DFT results

crystal  theory  remark  minimum energy thermochemically required for the reaction at 0 K [eV]
gas-phase electron-impact dissociative ionization e + RuO2(OH) → RuO(OH)⁺ + O + 2e  B2GP-PLYP-D3(BJ)//ωB97X-D3(BJ)  not checked against measurements  13.27